DFT results

Formula & Space group & Theory & Density [g/cm³] & Energy above competing phases [meV/atom] & States at Fermi level [per eV per atom] \\
\hline
Cu$_4$Sn$_2$Sr & I4/mcm, no. 140 & DFT-PBEsol & 7.61 & 25 & 0.31 \\
PrPd3O4 & Pm-3n & DFT-r2SCAN & 8.51 & 35 & 0.39 \\